DFT results

- Na$_2$Lu$_4$Si$_9$ON$_{16}$ [Cm]: r2SCAN shear modulus 102 GPa, Young's modulus 259 GPa
- PdTi$_4$Te$_8$ [C2/m]: r2SCAN magnetic moment 0.00 μB per atom
- ReAu$_{11}$Bi$_6$Sb$_{12}$Te$_6$ [P3]: r2SCAN magnetic moment 0.00 μB per atom
- SiC$_4$H$_{12}$ [I-43m]: r2SCAN calculated band gap 6.06 eV
- Rh$_5$CuIn$_4$Ga$_2$ [Pmmn]: r2SCAN+rVV10 density 10.54 g/cm³, energy above competing phases 85 meV/atom, cohesive energy 4.59 eV/atom, states at Fermi level 0.47 per eV per atom
- CsPtIr$_2$Te$_6$ [P-31m]: r2SCAN+rVV10 magnetic moment 0.00 μB per atom
- Al$_2$O$_2$(TeO$_3$) [P-1]: r2SCAN (remark: without LO-TO splitting) highest zone-center phonon 759 cm⁻¹
- Sr2LaCuNi2Mo2O12 [P21], (001) surface: the study of adsorption in HSE06 (starting from r2SCAN's structures) adsorption energy of CO by HSE06 -0.96 eV, adsorption energy of H2O by HSE06 -0.97 eV, adsorption energy of CO less that of H2O by HSE06 0.01 eV
- Al$_3$CrO$_6$ [R3]: r2SCAN+U shear modulus 152 GPa, Young's modulus 379 GPa
- Sr2RuO5 [Pnma]: r2SCAN magnetic moment 0.00 μB per atom
- PrWN3 [#62]: r2SCAN shear modulus 114 GPa, Young's modulus 297 GPa
- CaSiTe3 [R-3], (0001) surface: r2SCAN+rVV10 work function 6.24 eV
- YbIr$_3$Ge$_2$ [Imma], He at an interstitial site (He$_{\mathrm{i}}$): r2SCAN binding energy of one added He atom -1.42 eV, volume that one added He atom takes up 3.6 Å³, change of the cell's net moment with one He atom added 0.13 μB
- NdPaO$_4$ [I4$_1$/amd]: r2SCAN formation energy -3.93 eV per atom
- NiPtO3 [R-3]: r2SCAN+U formation energy -0.92 eV per atom
- LiGaGe$_2$N$_4$ [I-4]: HSE06 calculated band gap 3.84 eV
- Ru2HfSi [Fm-3m]: r2SCAN+rVV10 density 11.78 g/cm³, energy above competing phases -88 meV/atom, cohesive energy 7.08 eV/atom
- NaAu$_3$Hf$_2$O$_6$ [C2/m]: HSE06 calculated band gap 2.93 eV
- La3Ni13B2 [P6/mmm]: r2SCAN (remark: the magnetic order is undecided) largest atomic moment 0.47 μB, magnetisation 0.00 T, size of the spin polarisation at Fermi level 0.00 %, lead of parallel spins over the best other order -3 meV per magnetic atom
- Ga$_2$AlN$_3$ [P-4m2], (101) surface plane: r2SCAN (remark: may be polar) surface energy 2.46 J/m²
- LaNiO3 [P-62c]: r2SCAN largest atomic moment 0.91 μB, magnetisation 0.00 T, size of the spin polarisation at Fermi level 0.00 %, lead of parallel spins over the best other order -5 meV per magnetic atom
- B-type Tb$_2$O$_3$: r2SCAN formation energy -3.85 eV per atom; vs experiment: Tb2O3 (Ia-3): formation enthalpy -445.5 kcal/mol, or -3.864 eV/atom (298 K)
- BaLa2ZnSe5 [P21/c]: r2SCAN+rVV10 magnetic moment 0.00 μB per atom
- LaScSe$_3$ [Pnma]: r2SCAN+rVV10 magnetic moment 0.00 μB per atom